Computed values

crystal & symmetry & functional & calculated minimum vertical band gap [eV] \\
\hline
Zr$_3$Pt$_2$Se$_{10}$ & C2/m & HSE06+D3(BJ) & 1.075 \\